LC-ωPBE-D3(BJ)/SMD//B3LYP-D4 run on water attack on the SiN_x model cluster Si(NH2)2F-NH2 in the aqueous phase with rupture of the Si–N bond, associative pathway in pure water, 3 extra explicit H2O (remark: this method missed its lab check; ωB97M-V's Si-N barriers are far below those from measured etch rates) finished: largest free energy barrier at 25 °C measured from the reactants or any preceding minimum = 60.6 kJ mol⁻¹, log10 k (Eyring, per bond, k in s⁻¹, 25 °C, pure water) = 2.2
rev-vdW-DF2 run on Ni substituting for one Si atom at a depth of 0.6 Å in Co/Si-terminated CoSi(100) (remark: this method missed its lab check on pure metals) finished: ΔE_seg (this site minus the equivalent site at 4.4 Å depth) = -0.06 eV
PBEsol ΔSCF on r2SCAN+rVV10 geometries run on α-cristobalite SiO2(101) with 4.9 single silanols per nm², C atom (in a molecule with no bond to the surface; bonded to 3 H and N; one of 4 alike) of intact adsorbed Hf(NEtMe)4, coverage 0.61 per nm² (remark: its lab check passed, but had no case like this; at best metastable, as a reacted form is lower) finished: C 1s core-electron binding energy (CEBE) from the adsorbate-free substrate's vacuum level on a scale anchored to one measured line = 290.77 eV
DFT (PBEsol) run on breithauptite (NiSb) [P63/mmc] (remark: not checked against measurements) finished: ħ²ω_p² (Drude, E ∥ a) = 42.7 eV², ħ²ω_p² (Drude, E ∥ c) = 36.0 eV²